Calculated properties

Calculations on CoFeMn (No. 107) (uniaxially strained by -2% along [100]) with DFT (PBEsol) (remark: doubtful) yield a spin polarisation near the Fermi level of 43.88 %.